DFT results

According to GAM, the (110) surface of AgBi2F8 (C2/m) (7.0 Å film) has a density of states within about 0.2 eV of the Fermi level of 0.408 states/eV per atom.
According to BEEF-vdW, the (110) surface of Zr3In2Al (P4/mmm) (4.4 Å film) has a density of states within about 0.2 eV of the Fermi level of 1.963 states/eV per atom.
According to LDA, a 2D sheet of NbSiSe (P4/nmm) (2 ML) has a density of states within about 0.2 eV of the Fermi level of 0.439 states/eV per atom.
At the TM level, ScPtIn2 (I4/mmm) (remark: doubtful) shows a density of states within about 0.2 eV of the Fermi level of 0.516 states/eV per atom.
According to LDA, Mg₂PtSn (P6₃/mmc) has a density of states within about 0.2 eV of the Fermi level of 0.217 states/eV per atom.
According to rVV10, a 2D sheet of TaWSe₄ (Pmma) (2 ML) has a density of states within about 0.2 eV of the Fermi level of 0.579 states/eV per atom.
At the rev-vdW-DF2 level, Ru (0001) (R3̄m) (17.1 Å thin film) shows a density of states within about 0.2 eV of the Fermi level of 1.042 states/eV per atom.
According to HSE, the (100) surface of Au2Cu2SnBi (I4mm) (6.3 Å film) (remark: doubtful) has a density of states within about 0.2 eV of the Fermi level of 0.271 states/eV per atom.
According to LDA, Ti₂InN (112̄0) (R3m) (4.6 Å thin film) has a density of states within about 0.2 eV of the Fermi level of 0.561 states/eV per atom.
According to HSE, U₂Ru₂Sn (P4/mbm) has a density of states within about 0.2 eV of the Fermi level of 0.345 states/eV per atom.
At the mBEEF level, a 2D sheet of NbTe₃ (Cmcm) (layer number N = 1) shows a density of states within about 0.2 eV of the Fermi level of 0.467 states/eV per atom.
According to GGA-PBEsol, the (100) surface of YFeGe (I4/mmm) (6.0 Å film) has a density of states within about 0.2 eV of the Fermi level of 0.974 states/eV per atom, a spin polarisation near the Fermi level of -38.70 % and a largest spin moment on one atom of 1.724 μB.
According to r²SCAN, Ti₄CoBi₂ (101) (I4/mcm) (8.7 Å thin film) has a density of states within about 0.2 eV of the Fermi level of 1.017 states/eV per atom.
According to HSE, a (001)-oriented film of Co₃PtNi₂ (approx. thickness 10 Å, Ru instead of the outermost Co) (remark: doubtful: the run may have ended in a false, metastable or unconverged electronic or spin state) has a density of states within about 0.2 eV of the Fermi level of 0.245 states/eV per atom, a spin polarisation near the Fermi level of -43.67 % and a largest spin moment on one atom of 2.235 μB.
According to rMS-RPBEl, Hf₄C₂SiGe (112̄0) (P6̄m2) (8.1 Å thin film) has a density of states within about 0.2 eV of the Fermi level of 0.486 states/eV per atom.
According to HSE, PtAu₂ (112̄0) (P3̄m1) (5.7 Å thin film) has a density of states within about 0.2 eV of the Fermi level of 0.277 states/eV per atom.
According to HSEsol, the (110) surface of Sc2TiZn3 (P4/mmm) (9.1 Å film) has a density of states within about 0.2 eV of the Fermi level of 0.870 states/eV per atom.
According to r²SCAN, ordered W₀.₆₂₅Mo₀.₃₇₅ (110) (P4/mmm) (4.4 Å thin film) (remark: doubtful) has a density of states within about 0.2 eV of the Fermi level of 0.773 states/eV per atom.
According to r²SCAN, YPdGa (001) (Pnma) (3.8 Å thin film) has a density of states within about 0.2 eV of the Fermi level of 0.727 states/eV per atom.
At the r2SCAN+SOC level, TiHf2NbC4 (R3m) shows a density of states within about 0.2 eV of the Fermi level of 0.225 states/eV per atom.
According to OFR2, Ta₂Nb₂CrN₅ (I4mm) (remark: not the ground state) has a density of states within about 0.2 eV of the Fermi level of 0.409 states/eV per atom, a spin polarisation near the Fermi level of 6.36 % and a largest spin moment on one atom of 2.806 μB.
At the HSE level, Nb₂W₂Mo₃ (C2/m) shows a density of states within about 0.2 eV of the Fermi level of 0.398 states/eV per atom.
According to r²SCAN, V₂MoMn (Fm3̄m) has a density of states within about 0.2 eV of the Fermi level of 0.612 states/eV per atom, a mean Fermi velocity of 4.945 10⁵ m/s, a shear modulus (Hill average) of 102.1 GPa, a Young's modulus (Hill average) of 268.8 GPa, an elastic constant C11 of 451.7 GPa and an elastic constant C12 of 139.2 GPa.
According to WC, a (001)-oriented film of GdP (around 8 Å in thickness) has a density of states within about 0.2 eV of the Fermi level of 0.089 states/eV per atom, a spin polarisation near the Fermi level of 63.36 % and a largest spin moment on one atom of 6.958 μB.
According to HSE, TaMo (010) (C2/m) (6.8 Å thin film) has a density of states within about 0.2 eV of the Fermi level of 0.742 states/eV per atom.
According to PBEsol+SOC, SrCo2PAs (I4mm) has a density of states within about 0.2 eV of the Fermi level of 0.750 states/eV per atom, a largest spin moment on one atom of 0.289 μB and a largest orbital moment on one atom, in size of 0.003 μB.
According to WC, bct Sn (I4/mmm) has a density of states within about 0.2 eV of the Fermi level of 0.520 states/eV per atom and a mean Fermi velocity of 15.51 10⁵ m/s.
According to optB88-vdW, Ca₅Pd₄Ag (101) (P4/mmm) (13.7 Å thin film) (remark: doubtful) has a density of states within about 0.2 eV of the Fermi level of 0.493 states/eV per atom.
At the vdW-DF2 level, a (110)-oriented film of Y₄PtIn₃ (with a thickness of about 10 Å, orientation given in the ordered crystal's own axes) shows a density of states within about 0.2 eV of the Fermi level of 0.793 states/eV per atom.
According to r²SCAN, Mn₂Fe (001) (C2/m) (11.2 Å thin film) has a density of states within about 0.2 eV of the Fermi level of 1.271 states/eV per atom.
According to HISS, the (100) surface of SrCo2Ga2 (I4/mmm) (8.3 Å film) (remark: doubtful: the run may have ended in a false, metastable or unconverged electronic or spin state) has a density of states within about 0.2 eV of the Fermi level of 0.234 states/eV per atom and a spin polarisation near the Fermi level of 47.82 %.
At the r²SCAN level, W₇Cr₆ (101̄1) (R3̄m) (4.1 Å thin film) shows a density of states within about 0.2 eV of the Fermi level of 1.122 states/eV per atom, a spin polarisation near the Fermi level of 16.47 % and a largest spin moment on one atom of 3.216 μB.